Simulation summary

With RPBE, we obtain for interphase-boundary diffusion of Sn along coincidence-matched Rh(111)/O-terminated α-quartz SiO₂(0001) (matched at 13:4 surface cells, rotated by 13.9°, SiO2 strained by -1.5% and -1.5%) (remark: the same calculation in r2SCAN missed its lab check; an idealized interface) a relative energy of substitutional Sn, referenced to the most stable Sn state there of 0.00 eV and an excess energy of the Sn_Rh–V_Rh defect complex over the most favorable Sn state there of 0.12 eV.